Compound; Space group; System; Functional; Density of states within about 0.2 eV of the Fermi level [states/eV per atom]; Spin polarisation near the Fermi level [%]; Largest spin moment on one atom [μB]
YMnFeGe2; I-4m2; +1.5% biaxial strain in the (001) plane; HSE06 hybrid DFT; 0.388; -26.32; 3.598